Simulation summary

With r2SCAN, we obtain for Ga_Co (next to 6 Al and 6 Co) in TiCo2Al2 [R3m] (site fraction 1/14) a DOS near EF (about ±0.4 eV) of 0.807 states/eV per atom, a spin polarization near the Fermi level of -22.97 %, a total spin moment ms of the cell of 12.56 μ_B and a largest local spin magnetic moment μ_spin of 1.066 μ_B.

With WC, we obtain for Co2Cu5Al5 [P3m1] (remark: doubtful: it includes the strain energy of another functional's geometry) a formation energy of -0.09 eV per atom.

Calculations on K-site Rb in monoclinic KIBr6 [No. 12] (1 in 4) with PBEsol yield a lattice parameter a of 8.489 Å, a lattice constant b of 11.65 Å, a length of lattice vector c of 6.494 Å, an average distance from the impurity site to the 6 nearest atoms of 3.447 Å and a volumetric strain based on volume per atom of 0.167 %.

Calculations on the (100) surface plane of LaRu2GeP [I4mm] (6.2 Å thin film) with SG4 yield a DOS near EF (about ±0.2 eV) of 0.833 states/eV per atom.

With r2SCAN+D3(BJ), we obtain for Cl_S (site 4 of 5) in W3MoS5Te3 [Pm] (site fraction 1/10) a lattice parameter a of 5.702 Å, a lattice constant b of 3.300 Å, a length of lattice vector c of 13.12 Å, an average distance from the impurity site to the 3 nearest atoms of 2.464 Å and a volumetric strain based on volume per atom of -0.393 %.

With PBEsol, we obtain for V substituting for Zr in C15 ZrMo2 [Fd-3m] (1 in 8) a substitutional energy of 1.64 eV.

Calculations on Al_Zn (site 3 of 3) in SrZn3 [C2/m] (site fraction 1/27) with r2SCAN yield a DOS near EF (about ±0.4 eV) of 0.446 states/eV per atom.

Calculations on V_I[0] (site 2 of 2) in Sr4GeSeI2 [P2/m] (calculated in a cell of 32 atoms) with r2SCAN yield a total spin moment ms of the cell of 1 μ_B and a largest local spin magnetic moment μ_spin of 0.033 μ_B.

Calculations on the (110) surface plane of Cs2Rh2NiS4 [Fmmm] (10.1 Å thin film) with PBEsol yield an average nearest-neighbor distance ⟨dNN⟩ of 2.459 Å, a vertical distance between the film's topmost and bottommost nuclei of 8.251 Å and a closest atom–atom distance of 2.166 Å.

With r2SCAN+D3(BJ), we obtain for CdIn2SnAs3P [Cm] (remark: doubtful: it includes the strain energy of another functional's geometry) a CdIn2SnAs4–CdIn2SnP4 mixing energy (I-42m endmembers as reference) of 2.123 meV atom⁻¹.

Calculations on a film with its surfaces parallel to the (001) planes of RbAgS3 (roughly 10 angstroms thick, using the ordered phase's crystallographic axes, outermost sulfur atoms replaced by tellurium) with PBEsol yield an ionisation energy of 4.77 eV.

Calculations on a (111) film of YbPb3 (about 8 Å thick, with Sn for the outermost Pb) with LDA yield a DOS near EF (about ±0.2 eV) of 0.574 states/eV per atom.

With HSEsol, we obtain for the (100) surface plane of NaAcPb2S4 [I4/mmm] (5.9 Å thin film) (remark: doubtful: it includes the strain energy of another functional's geometry) a surface energy σ of 0.28 J/m^2.

With PBEsol, we obtain for Ga2AlB2As5 [R3m] a formation energy of -0.03 eV per atom.

With r2SCAN, we obtain for Sr_Ba (site 2 of 2) in Ba3HfSn2O9 [P-3m1] (site fraction 1/9) a lattice parameter a of 5.852 Å, a length of lattice vector c of 7.169 Å, an average distance from the impurity site to the 12 nearest atoms of 2.896 Å and a volumetric strain based on volume per atom of -0.534 %.

With PBEsol, we obtain for TiCo8 [I4/mmm] a lowest ω_opt(Γ) (< 0 if imaginary) of 158.2 cm⁻¹.

With r2SCAN+D3(BJ), we obtain for Ag_i[0] in Ag7Al [P-1] (calculated in a cell of 24 atoms) a DOS near EF (about ±0.4 eV) of 0.245 states/eV per atom.

With PET-OMAD-S (machine-learned potential), we obtain for HfZr5Al2N2 [Amm2] a vt (polycrystal) of 3.301 km s⁻¹ and a θD from elastic constants of 424.6 K.

Calculations on MgOsO4 [Cmmm] with r2SCAN+D3(BJ) yield a computed min. direct gap of 0.458 eV.

With vdW-DF-C09, we obtain for the (10-11) surface plane of Ir4Rh [R-3m] (4.7 Å thin film) a work function Φ of 5.12 eV.

Calculations on MgLaCuAsP [Cm] with r2SCAN yield an average distance d_avg from P to the 4 nearest atoms of 2.532 Å and an average distance d_avg from As to the 4 nearest atoms of 2.595 Å.

With r2SCAN, we obtain for CrPt4Ni3 [C2/m] a DOS near EF (about ±0.4 eV) of 0.966 states/eV per atom, a spin polarization near the Fermi level of -27.76 % and a largest local spin magnetic moment μ_spin of 2.875 μ_B.

Calculations on Gd2AgZn [P4/mmm] with N12 yield a DOS near EF (about ±0.2 eV) of 2.157 states/eV per atom, a mean Fermi velocity ⟨vF⟩ of 1.143 10⁵ m/s, a spin polarization near the Fermi level of -67.30 % and a largest local spin magnetic moment μ_spin of 6.607 μ_B.

With HSE06, we obtain for V_C[0] in Zr3C2 [R-3m] (supercell size: 35 atoms, chemical potential limit: C-rich) (remark: doubtful: it includes the strain energy of another functional's geometry) an E_f of 2.66 eV.

Calculations on Te_S (next to 2 Au) in LaAuS2 [Pc] (site fraction 1/16) with r2SCAN+D4 yield a substitutional energy of 1.01 eV.

With r2SCAN+SOC, we obtain for the (010) surface plane of HfRhSi [Pnma] (7.8 Å thin film) a surface energy σ of 2.60 J/m^2.

With PBEsol, we obtain for a neutral Cu-on-Zn antisite (13-fold site) in Au2CuZn4 [R-3m] (28-atom cell) (remark: doubtful) a DOS near EF (about ±0.4 eV) of 0.244 states/eV per atom.

Calculations on W3Mo2S6Se4 [Cm] with HSE06+D3(BJ) yield a computed min. direct gap of 2.186 eV.

Calculations on the (100) surface plane of SrZn2Sn2 [P2_1/m] (14.0 Å thin film) with r2SCAN yield a surface energy σ of 0.62 J/m^2.

With PBEsol, we obtain for GaAl4N5 [I-4] a G_Hill of 116.3 GPa, a VRH Young's modulus of 292.1 GPa, a second-order elastic constant C11 of 323.7 GPa, a second-order elastic constant C12 of 116.9 GPa and a second-order elastic constant C13 of 156.4 GPa.

With LDA, we obtain for the (110) surface of Ta5Pd [P4/mmm] (7.0 Å film) a computed Eg of 0.00 eV.

Calculations on the (100) surface of tetragonal BaO2 [I4/mmm] (3.8 Å film) with r2SCAN yield a surface energy σ of 0.79 J/m^2.